Simulation summary

DFT-PBEsol gives Ba1 Ge3 Pd1 in I4mm, no. 107 ([110] axis strained uniaxially by -2%) a density of states within about 0.2 eV of the Fermi energy of 0.371 states/eV per atom, a strain-induced change in total energy of 2.588 meV per atom and a uniaxial stress (tension positive) of -1.971 GPa.

r2SCAN+SOC predicts that VRu2Si in Fm-3m (remark: not the ground state) has a density of states within about 0.2 eV of the Fermi energy of 0.550 states/eV per atom, a maximum site-projected spin moment of 1.045 Bohr magnetons and a largest magnitude of the atomic orbital moment μ$_L$ of 0.008 Bohr magnetons.

optB86b-vdW gives B1 Pt6 Y2 in Fm-3m, no. 225 a density of states within about 0.2 eV of the Fermi energy of 0.637 states/eV per atom.

DFT-HSE06 predicts that Al2 Rh1 Ti1 in P4mm, no. 99 (in the TiAgAl$_2$ lattice) has a density of states within about 0.2 eV of the Fermi energy of 0.406 states/eV per atom and a mean Fermi speed of 5.146 10⁵ m/s.

MS2 predicts that Pt1 Ru1 Sc1 Zr1 in F-43m, no. 216 (-1% isotropic strain within the (001) plane) has a density of states within about 0.2 eV of the Fermi energy of 0.697 states/eV per atom, a mean Fermi speed of 4.361 10⁵ m/s, a strain-induced change in total energy of -1.599 meV per atom and an average in-plane stress (σ$_{xx}$ + σ$_{yy}$)/2 (tensile > 0) of 0.985 GPa.

DFT-r2SCAN gives ordered Sn$_{0.2}$Ge$_{0.8}$ in R3m, no. 160 (1.5 GPa) a density of states within about 0.2 eV of the Fermi energy of 0.027 states/eV per atom.

AM05 predicts that Sc2MgZn in P4/mmm (on the lattice of Sc2AgZn) has a density of states within about 0.2 eV of the Fermi energy of 1.089 states/eV per atom and a mean Fermi speed of 2.139 10⁵ m/s.

HSE03 predicts that Co3 Ge2 Sn1 in P6/mmm, no. 191 has a density of states within about 0.2 eV of the Fermi energy of 0.257 states/eV per atom.

DFT-PBEsol predicts that Al1 Ba1 In1 in I4/mmm, no. 139 has a density of states within about 0.2 eV of the Fermi energy of 0.556 states/eV per atom, a Voigt–Reuss–Hill shear modulus of 19.85 GPa, a Hill Young's modulus E$_H$ of 48.37 GPa, a second-order elastic constant C$_{11}$ of 53.11 GPa, a second-order elastic constant C$_{12}$ of 23.57 GPa and a second-order elastic constant C$_{13}$ of 13.25 GPa.

DFT-PBEsol gives C3 Ge1 Si4 in Pmm2, no. 25 (-1% isotropic strain within the (001) plane) a density of states within about 0.2 eV of the Fermi energy of 0.107 states/eV per atom and an average in-plane stress (σ$_{xx}$ + σ$_{yy}$)/2 (tensile > 0) of -3.172 GPa.

BEEF-vdW predicts that Cu3 Mo1 Ti4 in P4/mmm, no. 123 (in the Ti$_4$MoRu$_3$ lattice) has a density of states within about 0.2 eV of the Fermi energy of 0.989 states/eV per atom, a spin polarization near the Fermi level of 0.59 % and a maximum site-projected spin moment of 0.629 Bohr magnetons.

r2SCAN+SOC predicts that Ge1 Pd5 in R32, no. 155 (in the Pd$_5$Sn lattice) has a density of states within about 0.2 eV of the Fermi energy of 0.750 states/eV per atom.